First-principles data

Compound  Space group  Case  Theory  Remark  Result
pseudomorphic Fe on Cu(110)  -  -  rev-vdW-DF2  the same calculation in r2SCAN+rVV10 missed its lab check on wetting  per-atom energy of deposited monolayer 1 relative to the unstrained bulk metal (negative if the film wets the substrate) 0.88 eV; layer 2 addition energy per atom, relative to the equilibrium bulk metal 0.01 eV; layer 3 addition energy per atom, relative to the equilibrium bulk metal 0.12 eV; γ(1 ML/substrate) − γ(bare substrate), with μ_metal = E_bulk 1.53 J m-2; −E_ads per atom for the first monolayer, relative to free atoms (positive = bound) 4.15 eV; energy per atom for the first ML to go subsurface, under the outermost substrate layer -0.32 eV
amorphous SiO2 slab terminated by 4.1 F per nm²  -  reaction F* + RuO4 → RuO4F* (bound by one of its O in the place of that F), A = 1.45 nm² per cell  r2SCAN+rVV10  one patch of a glass that a learned potential made; the saddle may be that of another motion; the slab has a lower form  Bader charge on the reacting Si atom in the transition state 3.36 e; Bader charge on the reacting F atom in the transition state -0.58 e; Bader charge on the reacting Ru atom in the transition state 2.51 e; Bader charge on the reacting O atom in the transition state -1.23 e
m-Hf0.5Zr0.5O2 (space group P21/c) with substitutional Gd at 6.25% of cation sites and F at 3.12% of anion sites  -  relaxed lattice parameters and positions (zero stress), one Hf15Zr15Gd2O62F2 SQS, no configurational averaging  r2SCAN+rVV10  -  mean BEC of Gd 4.02 e; mean BEC of Hf 5.16 e; mean BEC of Zr 5.22 e; mean BEC of O -2.59 e; mean BEC of F -1.54 e
InMe3 adsorbed on 4H-SiC(0001), with one H on each top Si atom  -  associative (non-dissociative) adsorption at 1.02 nm⁻²  rev-vdW-DF2//r2SCAN+rVV10  not checked against measurements  E_ad (negative values indicate attraction to the surface) -0.38 eV
non-crystalline In-Ga oxide of metal composition In:Ga = 1:2  -  Ga atom (neighbours O at 1.81, 1.81 and 1.83 Å; nearest metal Ga at 2.76 Å; 2.3 Å from the defect) at an O vacancy (charge +1; the missing O was bonded to 4 Ga; nearest metals Ga at 1.9 Å, Ga at 2.3 Å, Ga at 2.3 Å, Ga at 2.4 Å and Ga at 3.2 Å)  HSE06 on r2SCAN geometries  not checked against measurements; a learned potential made the glass; this method's Ga and In couplings were 30 to 70% too small in two measured radicals; the isotropic part lacks core polarization; this form is never the stable one in HSE06  isotropic hyperfine parameter for ⁶⁹Ga 113 MHz; principal value of A(⁶⁹Ga) with the smallest magnitude 76.0 MHz; intermediate-magnitude ⁶⁹Ga A-tensor principal component 79.0 MHz; largest-magnitude principal value of the ⁶⁹Ga hyperfine tensor 185 MHz
TiN (100), bare  -  thiophene adsorbed, in-plane cell area 1.16 nm², pressure of the gas 10 Pa  transition-state theory on optB88-vdW//r2SCAN+rVV10  not checked against measurements  log10 θ_eq of the intact molecule at 250 °C, neglecting reactions -4.0
2-atom ruthenium nucleus on the clean RuO2(110) surface  -  non-reacted adsorption configuration  r2SCAN+rVV10  this method missed its lab check; rests on an intact structure that is metastable against reacting with the surface; the slab's magnetism may be an artefact  energy of the heaped or upright form less the flat-lying form 2.02 eV
NbLiO3  #161  structure type LiNbO3, uniaxial strain ⊥ (0001), laterally clamped  r²SCAN  not checked against measurements; in r2SCAN an instability sets in before the peak  σ_ideal (uniaxial strain, first true-stress peak) 24.5 GPa; nominal tensile strain at the stress maximum 16.5 %; ideal strength σ_max normalised to the longitudinal elastic modulus 0.101
Ta3N5 (amorphous)  -  -  DD-PBE0 on r2SCAN+rVV10 cells  a learned potential made the glass  calculated tail-to-tail band gap 2.14 eV
HfO2 on SiO2/Si(110)  -  Si atom (bonded to 3 O at 1.61 to 1.68 Å and 1 Si at 2.36 Å; 1.4 Å from the defect's centre; 1.3 Å into the amorphous SiO2 from the SiO2/HfO2 interface nearest the channel's upper face) at an O vacancy (charge 0; 1.6 Å into the amorphous SiO2 from the SiO2/HfO2 interface nearest the channel's upper face) in a stack  HSE06 ΔSCF  atoms' shifts narrowly missed their lab check; one small model of the interface; the frozen core made Si's shifts 12% too large in test molecules  Si 2p BE shift vs. the same atom without the defect -0.58 eV
β-Si3N4(0001) slab carrying 6.0 OH and 6.0 NH surface groups per nm²  -  butanal adsorbed, in-plane cell area 1.50 nm², pressure of the gas 10 Pa  transition-state theory on optB88-vdW//r2SCAN+rVV10  not checked against measurements; the slab has a lower form  log10 θ_eq of the intact molecule at 250 °C, neglecting reactions -5.3
Mg/F co-substituted rutile TiO2 (1 Ti-site Mg and 2 O-site F per 16 f.u.)  -  lowest arrangement found, stress-free, space group C2/m, the ideal rutile cell's axes a ≤ b, single domain at 0 K and fixed strain  DFT-LDA  the same calculation in r2SCAN+rVV10 missed its lab check; functionals disagree over twofold along one direction; functionals disagree on whether it's polar; the soft mode is very sensitive to the pseudopotentials; undoped rutile TiO2 comes out much too soft  smallest eigenvalue of the static dielectric tensor 135; second-largest principal static dielectric constant 142; largest eigenvalue of the static dielectric tensor 292